Calculated properties

Compound & Space group & System & experiment & Functional & Calculated band gap [eV] \\
\hline
CsTlCdTiO4 & I-4 & - & - & r2SCAN50+SOC & 6.60 \\
(11$\bar{2}$0) Cu$_4$Ag$_2$Ni surface & No. 160 & 4.0 Å film & - & HSEsol & 0.00 \\
La2WN4 & Fddd & (010) surface, 5.3 Å film & - & PBEsol & 1.48 \\
(1 0 1) CuCo$_2$Zr$_2$ surface & No. 127 & 12.2 Å film & - & r²SCAN & 0.00 \\
(1 1 0) GaReSi surface & No. 129 & 11.2 Å film & - & PBEsol & 0.00 \\
(11$\bar{2}$0) BiBaLi surface & No. 194 & 12.4 Å film & - & HSE06 & 0.76 \\
Ir2Ni8Zn & C2/m & (100) surface, 12.2 Å film & - & HSE06 & 0.00 \\
GaInZrSc & No. 99 & - & - & PBEsol & 0.00 \\
zinc-blende cadmium sulfide & - & - & band gap 2.42 eV (sphalerite, 298 K) & HSE06 & 2.10 \\
(1 0 1) Ag$_2$AuS$_2$ surface & No. 139 & 7.2 Å film & - & PBEsol & 0.00 \\
Ni$_2$La$_2$GeSi & No. 187 & - & - & HISS & 0.00 \\
Al$_5$Ga$_4$Zn & No. 10 & - & - & HSE06 & 0.00 \\
hexagonal BaBr2 & P-62m & - & - & GW (G0W0@r2SCAN) & 5.82 \\
SnGeSe$_2$Te$_2$ & No. 1 & - & - & evGW0@PBEsol & 0.94 \\
ZrTiSb2 & P21 & (001) surface, 11.0 Å film & - & r²SCAN & 0.00 \\
Fe2ZnAl & I-4m2 & (100) surface, 7.2 Å film & - & mBEEF & 0.00 \\
CoTa$_4$Si & No. 97 & - & - & HISS+SOC & 0.00 \\
Zn$_2$Hg$_3$Te$_5$ & No. 119 & - & - & r²SCAN & 0.24 \\
(0 0 1) AuPd$_2$Zr$_2$ surface & No. 63 & 7.3 Å film & - & HSE06 & 0.00 \\
CdBe2S3 & Cc & - & - & HSE06 & 4.00 \\
(1 1 0) NiPt$_4$Fe$_4$ surface & No. 139 & 11.4 Å film & - & r²SCAN & 0.00 \\
Cr$_2$W & - & (001) thin film, about 13 Å thick & - & LDA & 0.00 \\
(0 1 0) Ag$_2$Te$_2$Se surface & No. 12 & 8.2 Å film & - & TASK & 0.00 \\
(0 1 0) Al$_5$P$_3$As$_2$ surface & No. 8 & 3.9 Å film & - & HISS & 3.18 \\
RhIr$_2$ & No. 164 & - & - & HSE06 & 0.00 \\
(1 1 0) ZnCoTi$_2$ surface & No. 123 & 6.3 Å film & - & PBEsol+DMFT & 0.00 \\
BaPdGeSi₂ & I4mm, #107 & - & - & PBEsol & 0.00 \\
(0 1 0) LaBa$_3$S$_4$ surface & No. 13 & 8.7 Å film & - & HISS & 0.00 \\
ZnMg$_2$O$_3$ & - & (001) thin film, about 13 Å thick ({100} on the underlying cubic axes) & - & HLE17 & 2.82 \\
Hf$_3$C$_2$ & No. 166 & - & - & HSE06 & 0.00 \\
(0 0 1) Bi$_2$Pd$_4$Ca$_3$ surface & No. 12 & 8.9 Å film & - & r2SCAN+SOC & 0.00 \\
V4InGaC2 & P-6m2 & - & - & HSE06 & 0.00 \\